Formula  Symmetry  Theory  Calculated band gap [eV]
Al7NAs6  R3  AK13  2.40
monoclinic SrSn2SbAs  C2/m  hybrid DFT (HSE06)  0.00